{"compound": "Ta2VO6", "space_group": "P42/mnm", "system": "Bi substituting for V, 1 in 4", "method": "HSE", "remark": "not the ground state; doubtful: the moment doesn't fit the electron count, so bands are partly filled on this k-mesh", "computed width of the largest electronic gap close to E_F [eV]": 1.314, "computed E_gap (HOMO-LUMO) [eV]": 0.000, "total spin magnetic moment of the cell [μ_B]": 9.249, "maximum spin magnetic moment on a single atom [μ_B]": 2.574}
{"compound": "Mo1 O6 Sn2", "space_group": "P4_2/mnm", "system": "(001) slab, film thickness 14.6 Å", "method": "HSE", "maximum spin magnetic moment on a single atom [μ_B]": 1.263}
{"compound": "Ag2SnSe2Te", "space_group": "Cm", "system": "As substituting for Te, 1 in 6", "method": "GGA-PBEsol", "ΔE_sub [eV]": 0.5}
{"compound": "La3GaAl3", "space_group": "P-1", "system": "Ba substituting for La (14-fold site), 1 in 12", "method": "HSE", "remark": "doubtful: it includes the strain energy of another functional's geometry", "ΔE_sub [eV]": 1.0}
{"compound": "Mo1 N4 Ti1 V2", "space_group": "P3m1", "system": "point defect W_Mo, 1-in-4 replacement", "method": "GGA-PBEsol", "density of electronic states g(E) within roughly 0.4 eV on either side of the Fermi level [states/eV per atom]": 0.400}
{"compound": "Co1 Pt2 Zr1", "space_group": "I4/mmm", "method": "LDA", "magnetic moment per atom [μ_B/atom]": 0.3}
{"compound": "Cu5 Pd6 V1", "space_group": "Cmmm", "system": "(010) slab, film thickness 11.7 Å", "method": "GGA-PBEsol", "density of electronic states g(E) within roughly 0.2 eV on either side of the Fermi level [states/eV per atom]": 0.568}
{"compound": "Al1 As1 Ga1 Sb1", "space_group": "Cm", "system": "(010) slab, film thickness 10.6 Å", "method": "HSE03", "electron work function [eV]": 4.5}
{"compound": "Au1 Cl2 Cs4 H1", "space_group": "P2/m", "system": "point defect Se_Cl (site 1 of 2), 1-in-8 replacement", "method": "LDA", "remark": "doubtful: it includes the strain energy of another functional's geometry", "ΔE_sub [eV]": 3.4}
{"compound": "Ta7Nb9", "space_group": "Pm-3m", "system": "neutral Ta vacancy (site 3 of 3), 32-atom cell", "method": "r²SCAN", "average outward movement of the atoms coordinating the defect site [angstrom]": -0.174, "largest displacement of a host atom [angstrom]": 0.174}
{"compound": "RuPt", "space_group": "P4/nmm", "system": "(110) surface, 3.8 Å film", "method": "GGA-PBEsol", "electron work function [eV]": 5.5}
{"compound": "As1 Ba1 O8 P1 Se1", "space_group": "Cm", "method": "SG4", "average volume per atom [Å³ per atom]": 14}